Formula	Space group	System	Theory	Result
HfLuNbO6	P21, no. 4	-	r2SCAN meta-GGA	volume 11.3 Å³/atom
Cs2NiO3	P-1	double counting: following, kelvin: 600	PBEsol+DMFT at 600 K, paramagnetic	paramagnet's gap by DMFT 0.0 eV; paramagnet's largest lasting local moment along one axis by DMFT 1.6 μB; largest instantaneous local moment along one axis by DMFT 1.87 μB
Li2O6SiW	R3, no. 146	-	r2SCAN meta-GGA	bulk modulus 185 GPa
BaDyFe4O7	C2, no. 5	-	r2SCAN+U	energy of formation -2.23 eV/atom